Simulation summary

With optB88-vdW//rev-vdW-DF2, we obtain for the reaction acac* + CH3OH* → Hacac* + CH3O* on Rh(211) (Hacac: acetylacetone (enol), acac: acetylacetonate) (remark: not checked against measurements) a ΔE of reaction with adsorbates at infinite separation of -0.23 eV.
Calculations on initially bare Si0.5Ge0.5(100), with buckled dimers (p(2×2)), after adsorbing 4.9 F per nm² (1.23 nm² cell) with HSE06//r2SCAN+rVV10 (remark: a rebuilt layer, which a real surface needn't reach; one random arrangement of the alloy; r2SCAN+rVV10 missed its lab check on level shifts) yield a ΔV_vac relative to the unmodified surface, referenced to the bulk-like potential in the slab interior of 0.80 eV.